crystal; space group; case; functional; remark; energy relative to the Pbcm phase [meV atom⁻¹]
β-PbO; Pbcm; started as Pca21; SevenNet-l3i5 (machine-learned potential); doubtful: it includes the strain energy of another functional's geometry; -0.010
NaSH; R3m; -; PET-OMAD-S+D3(BJ) (machine-learned potential); -; -6.32
cubic WO3; -; -; PBEsol; doubtful; 34.18